Computed values

At the DFT (r2SCAN) level, a sheet of Ge3S4Se2 shows an electron affinity χ of 5.6 eV.
According to PBEsol+SOC, a two-dimensional crystal of UNI has an electron affinity χ of 3.9 eV.
According to DFT-PBEsol, a two-dimensional crystal of As5P (remark: doubtful) has an electron affinity χ of 3.8 eV.
According to hybrid DFT (HSE06), a sheet of K2O has an electron affinity χ of 1.1 eV.
According to DFT-PBEsol, a sheet of CdF2 has an electron affinity χ of 4.9 eV.
According to revTPSS, a two-dimensional crystal of WMoS3Se (uniaxially strained in-plane by -1%, normal to a shortest lattice vector) (remark: doubtful) has an electron affinity χ of 4.2 eV.
At the DFT-PBEsol level, a two-dimensional crystal of SnS (tin(II) sulfide) (fixed SnSe cell) shows an electron affinity χ of 3.5 eV.
According to DFT-PBEsol, a two-dimensional crystal of TaReS2Se2 (remark: doubtful) has an electron affinity χ of 4.6 eV.
According to DFT (r2SCAN), a two-dimensional crystal of CrPS4 (chromium phosphorus tetrasulfide) has an electron affinity χ of 4.8 eV.
At the PBEsol+D3 level, a two-dimensional crystal of Sb2S3 (antimony(III) sulfide) (ε = +1.6% along the shortest lattice translation, zero transverse strain) shows an electron affinity χ of 4.4 eV.
According to HSE12s, a two-dimensional crystal of ordered SnSe0.5Te0.5 (+2% in-plane biaxial strain) has an electron affinity χ of 3.4 eV.
According to hybrid DFT (HSE06), a two-dimensional crystal of ordered Sn0.5Ge0.5S2 (fixed SnGeSe4 cell) has an electron affinity χ of 5.6 eV.
At the DFT (LDA) level, a two-dimensional crystal of CoCrS2Br2 shows an electron affinity χ of 5.7 eV.
According to HSE12s, a two-dimensional crystal of ordered GeSe0.5Te0.5 (-1.5% uniaxial strain along the shortest lattice vector) (remark: doubtful) has an electron affinity χ of 3.4 eV.
At the LAK level, a two-dimensional crystal of CrOCl (chromium(III) oxide chloride) (uniaxially strained in-plane by +0.5%, normal to a shortest lattice vector) shows an electron affinity χ of 4.9 eV.
According to DFT (r2SCAN), a two-dimensional crystal of GeSb2Te4 (GST-124) (-2% uniaxial strain along the shortest lattice vector) (remark: doubtful: the k-points may have missed a band edge, or a crossing of bands) has an electron affinity χ of 4.6 eV.
According to DFT (LDA), a two-dimensional crystal of PbFI (uniaxially strained in-plane by +2%, normal to a shortest lattice vector) has an electron affinity χ of 4.6 eV.
According to DFT-PBEsol, a sheet of BiOF has an electron affinity χ of 3.1 eV.
At the LDA+SOC level, a two-dimensional crystal of ordered W0.5Mo0.5O3 (-0.8% in-plane biaxial strain) (remark: doubtful) shows an electron affinity χ of 7.1 eV.
According to SCAN+rVV10, a two-dimensional crystal of ordered SnSe0.75Te0.25 has an electron affinity χ of 3.4 eV.
At the DFT-PBEsol level, a sheet of InSe shows an electron affinity χ of 4.3 eV.
At the DFT-PBEsol level, a two-dimensional crystal of AsSbSeTe2 (remark: doubtful) shows an electron affinity χ of 4.8 eV.
According to HISS, a two-dimensional crystal of NpSO5 (+2.4% in-plane biaxial strain) has an electron affinity χ of 4.9 eV.
At the DFT (LDA) level, a sheet of CdSn5O6 (remark: doubtful) shows an electron affinity χ of 3.6 eV.
According to DFT-PBEsol, a two-dimensional crystal of MgCl2 (magnesium dichloride) has an electron affinity χ of 2.2 eV.
At the DFT-PBEsol level, a sheet of SnGeO4 shows an electron affinity χ of 5.5 eV.
At the vdW-DF-cx level, a sheet of Zr2SSe3 (remark: doubtful) shows an electron affinity χ of 5.3 eV.
According to PBEsol+D3, a two-dimensional crystal of ordered Sn0.5Ge0.5Se2 has an electron affinity χ of 5.4 eV.
At the DFT (LDA) level, a two-dimensional crystal of GaB3N2P2 (uniaxially strained in-plane by -2%, normal to a shortest lattice vector) (remark: doubtful: the cell may not be fully relaxed) shows an electron affinity χ of 3.9 eV.
According to HSEsol, a two-dimensional crystal of ordered NaBr0.5I0.5 (fixed Ag2BrI cell) (remark: doubtful) has an electron affinity χ of 2.3 eV.
According to WC, a two-dimensional crystal of Tl2O (thallous oxide) has an electron affinity χ of 4.2 eV.
At the HSEsol level, a two-dimensional crystal of BiSbTe3 (ε = +4% along the shortest lattice translation, zero transverse strain) shows an electron affinity χ of 4.7 eV.